According to GGA-PBEsol, the (100) surface of Au3In (space group Pmmn) (7.1 Å film) has a vacuum work function of 4.88 eV.

According to GGA-PBEsol, Zn$_2$HfSnO$_6$ (space group R3, rhombohedral) has a K$_0$ of 185 GPa.

According to LDA, a (100) slab of D022 TiAl$_3$ (space group I4/mmm, tetragonal) (d$_{slab}$ = 3.8 Å) has a density of states within about 0.2 eV of the Fermi energy of 1.090 states/eV per atom.

At the GGA-PBE level, a (11-20) film of CdHgS2 (about 8 Å thick ({110} on the underlying cubic axes)) shows a calculated energy gap of 1.11 eV.